rVV10 gives HfSeHBr [R3m] a bulk modulus of 44 GPa. DFT (PBEsol) gives Zr5TiIr2 [P-4m2] (remark: doubtful: the cell and its end members may not have kept one structure) a mixing enthalpy with respect to Pm-3n Ti3Ir and Pm-3n Zr3Ir of 22.23 meV/atom. DFT (PBEsol) predicts that the (100) surface of SrSeO3 [Pnma] (6.2 Å film) has an EA of 1.18 eV. MACE-MPA-0 (machine-learned potential) gives Au substituting for Mn in MnN [I4/mmm] (1 in 16) a substitution energy E_sub of 4.47 eV. r2SCAN+SOC gives BaIr2BAs(100) surface [I4mm] (7.9 Å film) (remark: doubtful: it includes the strain energy of another functional's geometry) a specific surface energy of 1.22 J/m2. r2SCAN+rVV10 predicts that a Cd-for-In substitution (site 3 of 3) in InAlP2 [Pm] (1 in 6) has a substitution energy E_sub of 1.29 eV. BEEF-vdW gives TiV2Mn(100) surface [Immm] (5.8 Å film) a magnetization M of 0.60 μB/atom. SevenNet-l3i5 (machine-learned potential) predicts that Y2FeCo3 [P6_3/mmc] has a lowest zone-centre optic mode frequency (negative when imaginary) of 45.54 1/cm. DFT (r2SCAN) gives AlGeP(11-20) surface [P3m1] (3.9 Å film) an EA of 4.16 eV. DFT (PBEsol) predicts that a (100) film of CaVO3 (about 8 Å thick, with Se for the outermost O) has a magnetization M of 0.07 μB/atom. PET-MAD-S 1.6+D3(BJ) (machine-learned potential) predicts that PtSn2Nb2S10 [Cm] has a bulk modulus of 33 GPa. DFT (PBEsol) predicts that the (110) surface of MnNi2Al3 [P4/mmm] (4.0 Å film) has a magnetization M of 0.54 μB/atom.